LAK predicts that tetragonal ordered CdSnS₀.₅Te₁.₅ in P4mm has a formation energy of -0.33 eV per atom.
PET-MAD-S 1.6 (machine-learned potential) gives monoclinic CaIn₂I₄ in C2/m a formation energy of -1.22 eV per atom.
r2SCAN+D3(BJ) gives monoclinic HfSn₂PtSe₈ in P2/m a formation energy of -0.68 eV per atom.
SevenNet-l3i5 (machine-learned potential) gives RuTaO4 in P2/c a formation energy of -1.92 eV per atom.
RPA@r2SCAN predicts that AlIn2N2P in Imm2 has a formation energy of -0.40 eV per atom.
PET-OMat-S (machine-learned potential) predicts that Pt4SiGe in Pmn21 has a formation energy of -0.49 eV per atom.
DFT-LDA gives triclinic In₂SnSi₃O₁₁ in P1 (remark: doubtful: it includes the strain energy of another functional's geometry) a formation energy of -2.33 eV per atom.
PET-OMat-S (machine-learned potential) predicts that cubic NbCo₂Ag in Pm3̄m has a formation energy of 0.13 eV per atom.
optB88-vdW predicts that CaPdAgSn2 in C2 (remark: doubtful: it includes the strain energy of another functional's geometry) has a formation energy of -0.44 eV per atom.
HSE06 hybrid DFT gives Ca3AsClBr2 in P4/mmm a formation energy of -2.03 eV per atom.
r2SCAN meta-GGA gives Sn3Ge5 in R3m a formation energy of 0.09 eV per atom.
BEEF-vdW gives tetragonal Mo₂Re₂FeCoGa₂ in P4̄m2 (remark: doubtful: it includes the strain energy of another functional's geometry) a formation energy of 0.09 eV per atom.